r2SCAN+rVV10 run on trigonal SrHgUBr₆ (space group P-31c, trigonal) finished: U atomic magnetic moment μ(U) = 1.99 μB
r2SCAN meta-GGA run on tetragonal Sr₂ZnOsO₆ (space group I4/m, tetragonal) finished: Os atomic magnetic moment μ(Os) = 0.90 μB
r2SCAN meta-GGA run on orthorhombic Y₆NiRh (space group Pmc2₁, orthorhombic) finished: Ni atomic magnetic moment μ(Ni) = 0.09 μB, Rh atomic magnetic moment μ(Rh) = 0.06 μB
r2SCAN meta-GGA run on tetragonal Sr₂RhO₄ (space group I4/mmm, tetragonal) finished: Rh atomic magnetic moment μ(Rh) = 0.60 μB
r2SCAN+U run on rhombohedral ZnNiTi(PO₄)₃ (space group R3c, rhombohedral) finished: Ni atomic magnetic moment μ(Ni) = 1.35 μB
r2SCAN meta-GGA run on CeGdZn2As2O2 (space group P4mm) finished: Ce atomic magnetic moment μ(Ce) = -0.91 μB, Gd atomic magnetic moment μ(Gd) = 6.85 μB
r2SCAN+rVV10 run on orthorhombic Cs₂CeAsS₃Cl₂ (space group Pnma, orthorhombic) finished: Ce atomic magnetic moment μ(Ce) = 0.99 μB
r2SCAN+rVV10 run on monoclinic VTe₂ (space group C2/m, monoclinic) finished: V atomic magnetic moment μ(V) = 1.55 μB, Te atomic magnetic moment μ(Te) = -0.14 μB
r2SCAN meta-GGA run on hexagonal La₃CoGa₃Ge₂ (space group P-62m, hexagonal) finished: Co atomic magnetic moment μ(Co) = 0.90 μB
r2SCAN meta-GGA run on rhombohedral Hf₂CrCo₃ (space group R-3m, rhombohedral) finished: Hf atomic magnetic moment μ(Hf) = -0.29 μB, Cr atomic magnetic moment μ(Cr) = 2.22 μB, Co atomic magnetic moment μ(Co) = 1.41 μB
r2SCAN+rVV10 run on orthorhombic PuBr₂Cl₂ (space group Cmmm, orthorhombic) finished: Pu atomic magnetic moment μ(Pu) = 3.91 μB, Br atomic magnetic moment μ(Br) = -0.05 μB, Cl atomic magnetic moment μ(Cl) = -0.08 μB
r2SCAN+rVV10 run on monoclinic KNaVSe₃ (space group C2/c, monoclinic) finished: V atomic magnetic moment μ(V) = 1.08 μB
r2SCAN+U+rVV10 run on cubic K₄NaMn₃Br₁₂ (space group Im-3m, cubic) finished: Mn atomic magnetic moment μ(Mn) = 4.36 μB
r2SCAN meta-GGA run on tetragonal Tl₂AmP₄O₁₂ (space group I-4, tetragonal) finished: Am atomic magnetic moment μ(Am) = 6.31 μB
r2SCAN meta-GGA run on trigonal K₃AgCd₂F₉ (space group P-3m1, trigonal) finished: Ag atomic magnetic moment μ(Ag) = 0.54 μB
r2SCAN meta-GGA run on orthorhombic PuO₂Cl₂ (space group Pnma, orthorhombic) finished: Pu atomic magnetic moment μ(Pu) = 1.61 μB
r2SCAN meta-GGA run on Ti3CrMn4 (space group P4/mmm) finished: Cr atomic magnetic moment μ(Cr) = -2.89 μB
r2SCAN+rVV10 run on tetragonal LiGdBr₄ (space group I4₁/a, tetragonal) finished: Gd atomic magnetic moment μ(Gd) = 6.99 μB
r2SCAN meta-GGA run on monoclinic Ni₃IrGa (space group P2₁/c, monoclinic) finished: Ir atomic magnetic moment μ(Ir) = 0.44 μB
r2SCAN meta-GGA run on orthorhombic Ti₁₂In₃Bi (space group Pmmm, orthorhombic) finished: Bi atomic magnetic moment μ(Bi) = -0.04 μB
r2SCAN+U+rVV10 run on triclinic C₂H₁₄F₄N₂O₂V (space group P-1, triclinic) finished: V atomic magnetic moment μ(V) = 0.73 μB
r2SCAN meta-GGA run on tetragonal BaCe₂MnS₅ (space group I4/mcm, tetragonal) finished: Ce atomic magnetic moment μ(Ce) = 0.98 μB
r2SCAN+rVV10 run on rhombohedral CrTeS (space group R-3m, rhombohedral) finished: Cr atomic magnetic moment μ(Cr) = 2.60 μB, Te atomic magnetic moment μ(Te) = -0.16 μB, S atomic magnetic moment μ(S) = -0.14 μB
r2SCAN+U+rVV10 run on monoclinic NaSrFe₂Cl₈ (space group C2/m, monoclinic) finished: Fe atomic magnetic moment μ(Fe) = 3.72 μB
r2SCAN meta-GGA run on rhombohedral TiTa₃Fe₈ (space group R3m, rhombohedral) finished: Ti atomic magnetic moment μ(Ti) = -0.87 μB
r2SCAN meta-GGA run on monoclinic Ni₅Pd₁₂Pt (space group C2/m, monoclinic) finished: Pt atomic magnetic moment μ(Pt) = 0.36 μB
r2SCAN meta-GGA run on rhombohedral Co₂IrPt (space group R-3m, rhombohedral) finished: Co atomic magnetic moment μ(Co) = 2.13 μB, Ir atomic magnetic moment μ(Ir) = 0.55 μB, Pt atomic magnetic moment μ(Pt) = 0.32 μB
r2SCAN meta-GGA run on K3Sr3OsO8 (space group R-3m) finished: Os atomic magnetic moment μ(Os) = 0.44 μB
r2SCAN+U run on monoclinic Mn₂Nb₃VO₁₂ (space group Pc, monoclinic) finished: V atomic magnetic moment μ(V) = 0.19 μB
r2SCAN meta-GGA run on rhombohedral CoPd₂Ag (space group R3m, rhombohedral) finished: Co atomic magnetic moment μ(Co) = 2.25 μB
r2SCAN+rVV10 run on Cs6VP4 (space group P63mc) finished: V atomic magnetic moment μ(V) = -0.22 μB
r2SCAN+U run on triclinic La₄CoMn₃O₁₂ (space group P-1, triclinic) finished: Co atomic magnetic moment μ(Co) = 2.54 μB